formula & symmetry & case & functional & remark & result \\
\hline
R-type WS$_2$ homobilayer with AbA BcB stacking & - & under a vertical pressure of 0.5 GPa, sites lettered from the bottom, anions in capitals & rev-vdW-DF2 & not checked against measurements & dipole potential step (upper vacuum relative to lower vacuum) -69.4 mV; in-plane rigid-layer mode frequency 19.2 cm^-1; interlayer breathing mode of rigid layers 32.6 cm^-1; K-point splitting of the top two valence bands 78 meV; ⟨φ⟩_top − ⟨φ⟩_bottom (layer averages of the electrostatic potential at the atoms) -68.2 mV \\
WO2I2 adsorbed on W(110) & - & - & r2SCAN+rVV10//rev-vdW-DF2 & the same calculation in rev-vdW-DF2 missed its lab check; some starts fell apart, so it may be short-lived & adsorption energy (negative values indicate binding) -6.04 eV; formation energy taking W(s), HI(g), H$_2$O(g) and H$_2$(g) as the reference states -6.58 eV \\
a-SiO$_2$ with OH coverage of 4.1 nm⁻² & - & C atom (in a molecule with no bond to the surface; bonded to 3 H and C; C-C 1.53 Å; one of 2 alike) of intact adsorbed Zr(NEtMe)4, coverage 0.69 per nm² & PBEsol ΔSCF on r2SCAN+rVV10 geometries & its lab check passed, but had no case like this; one small patch, and a learned potential made the glass; the surface is metastable, as it has a lower form; at best metastable, as a reacted form is lower & C 1s core-level binding energy (CLBE, from the surface's pre-adsorption vacuum level, aligned to one measured peak) 290.63 eV \\
gas-phase dissociative ionization e⁻ + Rh(MeCp)(C4H6) → Rh(C4H6)⁺ + MeCp + 2 e⁻ & - & ligand: butadiene & r2SCAN-D4//ωB97X-D3(BJ) & not checked against measurements & 0 K thermochemical threshold energy 10.52 eV \\
wurtzite GaN & P6$_3$mc & H interstitial defect neighboring a missing Ga atom, charge 0, spin 1, about Cs symmetry, nucleus: H with 1 N at 1.03 Å, part of the defect, 2.73 Å from the atom with the most spin & HSE06 & - & eigenvalue of A(¹H) closest to zero 0.91 MHz; ¹H hyperfine parameter A$_2$ (principal values ordered by magnitude) -2.68 MHz; ¹H A-tensor principal component of greatest magnitude 3.46 MHz \\
dissociation of ZrCl$_2$(NH$_2$)$_2$ into ZrCl(NH$_2$)$_2$ and Cl in the gas phase & - & - & PBE0-D3(BJ)//ωB97X-D3(BJ) & not checked against measurements & bond strength (BDE, 0 K) 5.04 eV \\
an extra Li atom in amorphous Si3N4 & - & charge +1, mean over cells' lowest sites & r2SCAN & a learned potential made the glass; the guest binds to a flaw of the glass in some cells & Bader effective charge of Li, positive for electron loss 0.89 e; net spin moment 0 μB \\
C at the Σ11 (113)[1$\bar{1}$0] STGB in fcc Rh & - & interstitial, 1.19 solute atoms per nm² & PBEsol + Landauer transport & the same calculation in r2SCAN missed its lab check on pure metals' clean boundaries; may not be converged & impurity-induced excess boundary resistance (resistance × area) 0.012 fΩ m²; areal resistance 0.213 fΩ m²; mean probability of electron backscattering at the interface 33.4 %; area-normalised Landauer conductance, G/A 1.564 ×10¹⁵ S/m² \\
Mo & Im-3m & cleavage on the (110) plane, cut between atomic planes 2.23 Å apart & r2SCAN+rVV10 on r2SCAN geometries & not checked against measurements & relaxed W$_{sep}$ (1×1 cell, total for the two surfaces) 6.68 J m-2; rigid decohesion energy (sum over both surfaces, no relaxation) 6.87 J m-2; critical stress σ$_c$ for rigid cleavage, estimated at the r²SCAN peak-stress opening 41.0 GPa \\
rearranged form of bare C54-TiSi2(001), after adsorbing 11.5 Cl per nm² & - & 1.57 nm² cell & r2SCAN+rVV10 & a rebuilt layer, which a real surface needn't reach; from a provisional projection & average Cl–Ti ICOHP of added Cl bonded to 2 Ti -2.75 eV; mean ICOBI per Cl–Ti bond, added Cl with 2 Ti neighbors 0.47 \\
hexagonal Zn$_5$Ca & P6/mmm & r2SCAN structure & r2SCAN & - & ballistic conductance per unit area across the (0001) plane 0.570 ×10¹⁵ S/m²; ballistic conductance per unit area across the (10$\bar{1}$0) plane 0.560 ×10¹⁵ S/m²; ballistic conductance per unit area across the (11$\bar{2}$0) plane 0.589 ×10¹⁵ S/m²; ballistic conductance per unit area across the (10$\bar{1}$1) plane 0.654 ×10¹⁵ S/m² \\
Si(111) with a full layer of H, one on each top Si atom & - & etch step (*Si)SiCl3 + Cl2(g) → *SiCl + SiCl4(g) (Cl2 breaking the last Si-Si back bond; once the site has reacted with 2 HCl), 1.15 nm² cell & r2SCAN+rVV10 & - & Si-Cl distance of the newly formed bond in the product 2.14 Å \\
dissociation step *CH$_2$CC → *CH$_2$C + *C on the Al-terminated (110) facet of Al$_3$Ti & - & - & rev-vdW-DF2 & this method missed its lab check; the saddle has no imaginary mode on a rigid slab & intrinsic activation energy of the surface step, from the adsorbed reactant 1.05 eV \\
a-InGaZnO$_4$ surface, OH coverage 6.9 nm⁻² & - & reaction O-H* + MoO2Cl2 → O-MoO2Cl* + HCl (first ligand exchange), 1.16 nm² cell & r2SCAN+rVV10 & not checked against measurements; one patch of a glass that a learned potential made & adsorption energy of the reactant before it reacts (negative values mean binding) -1.85 eV; ΔE$_{rxn}$ from the separated reactants to the separated products -1.00 eV; E(adsorbed products) − E(separated reactants), before desorption -1.35 eV; E$_{des}$ (product) 0.34 eV \\
hexagonal Zn$_5$Sr & P6/mmm & r2SCAN structure & HSE06 + Boltzmann transport with a constant mean free path & the same calculation in r2SCAN missed its lab check & apparent carrier concentration from the magnitude of the mean Hall coefficient at 295 K 5.02 ×10²² cm⁻³; μ$_H$(295 K) per nm of mean free path 1.01 cm²/(V s) \\
an isolated pair of neutral Br and Kr atoms & - & lowest electronic state found, classical scattering by the repulsive part of the potential, by centre-of-mass energy & scalar-relativistic ωB97M-V & not checked against measurements & diffusion cross section at 100 eV 4.77 Å²; diffusion cross section at 300 eV 2.84 Å²; diffusion cross section at 1000 eV 1.48 Å²; diffusion cross section at 3000 eV 0.776 Å² \\